Computed values

1. orthorhombic YCo2Al3 (Cmcm): r2SCAN meta-GGA Co–Al nearest-neighbor distance 2.35 angstrom, Y–Al nearest-neighbor distance 3.01 angstrom
2. triclinic MgZr(PO4)2·4H2O (P-1): r2SCAN meta-GGA H–O nearest-neighbor distance 0.97 angstrom, P–O nearest-neighbor distance 1.52 angstrom, Mg–O nearest-neighbor distance 2.02 angstrom, Zr–O nearest-neighbor distance 2.05 angstrom
3. tetragonal TlRa2BiO6 (I4/m): r2SCAN meta-GGA Bi–O nearest-neighbor distance 2.10 angstrom, Tl–O nearest-neighbor distance 2.23 angstrom, Ra–O nearest-neighbor distance 2.90 angstrom
4. Ba2ScPd3Sb4 (P-4m2): r²SCAN+rVV10 Pd–Sb nearest-neighbor distance 2.71 angstrom, Sc–Sb nearest-neighbor distance 2.84 angstrom, Ba–Sb nearest-neighbor distance 3.60 angstrom
5. orthorhombic C2H6ClN5 (P212121): r²SCAN+rVV10 H–N nearest-neighbor distance 1.03 angstrom, C–H nearest-neighbor distance 1.08 angstrom, C–N nearest-neighbor distance 1.31 angstrom, H–Cl nearest-neighbor distance 2.26 angstrom
6. monoclinic Na4EuGe2S6 (C2): r2SCAN meta-GGA Ge–S nearest-neighbor distance 2.22 angstrom, Na–S nearest-neighbor distance 2.86 angstrom, Eu–S nearest-neighbor distance 2.97 angstrom
7. trigonal CsBaCrCl6 (P312): r²SCAN+U+rVV10 Cr–Cl nearest-neighbor distance 2.37 angstrom, Ba–Cl nearest-neighbor distance 3.04 angstrom, Cs–Cl nearest-neighbor distance 3.42 angstrom
8. Ra3Y2MoO9 (P-3m1): r2SCAN meta-GGA Mo–O nearest-neighbor distance 1.93 angstrom, Y–O nearest-neighbor distance 2.16 angstrom, Ra–O nearest-neighbor distance 2.98 angstrom
9. Y2MgRh (P4/mmm): r2SCAN meta-GGA Y–Rh nearest-neighbor distance 2.97 angstrom, Y–Mg nearest-neighbor distance 3.37 angstrom
10. Rb2Gd2Te3S (P3m1): r²SCAN+rVV10 Gd–S nearest-neighbor distance 2.86 angstrom, Gd–Te nearest-neighbor distance 3.09 angstrom, Rb–S nearest-neighbor distance 3.41 angstrom, Rb–Te nearest-neighbor distance 3.58 angstrom
11. monoclinic La6YAg2 (C2/m): r2SCAN meta-GGA Y–Ag nearest-neighbor distance 3.04 angstrom, La–Ag nearest-neighbor distance 3.22 angstrom, minimum La–La interatomic distance 3.46 angstrom
12. rhombohedral CaPtO3 (R-3): r2SCAN meta-GGA Pt–O nearest-neighbor distance 2.02 angstrom, Ca–O nearest-neighbor distance 2.23 angstrom